Calculations on the gas-phase dissociative ionization e⁻ + (COF)2 → FCO⁺ + FCO + 2 e⁻ (parent molecule: oxalyl fluoride) with PBE0-D3(BJ)//ωB97X-D3(BJ) yield a 0 K thermochemical threshold energy of 13.04 eV.

With DFT (PBEsol), we obtain for Y3AlC3 (space group Pmma, No. 51) (relaxed using the r2SCAN functional, b the shortest axis and c the longest) (remark: without dispersion, so weakly bound layers or chains may lie too far apart) a mean Fermi velocity vF of 4.89 ×10⁵ m/s.

Calculations on a single W atom adsorbed on Cu(100) with r2SCAN+rVV10 (remark: functionals disagree on its spin) yield a d(ad–Cu), shortest, most stable site of 2.50 Å, a height above the topmost atom of the clean surface at the most stable adsorption site of 1.74 Å, a Bader charge in the ground-state adsorption site of 0.25 e and an adatom spin moment magnitude (Hirshfeld) at the preferred adsorption site of 3.30 μ_B.

With PBE0-D3(BJ), we obtain for gaseous InHF2 an interatomic distance between the central indium atom and the hydrogen atom of the ligand of 1.682 Å, an interatomic distance between the central indium atom and the fluorine atom of the ligand of 1.935 Å, an intrinsic atomic orbital charge on the central In of 1.37 e and a Bader charge of the central In atom of 1.69 e.